DFT results

Formula & Symmetry & Theory & Volume [Å³/atom] \\
\hline
HfWCo & Fmmm & GGA-PBEsol & 15.1 \\
YVAs₂ & P4/mmm, No. 123 & MACE-MPA-0 (machine-learned potential) & 21.0 \\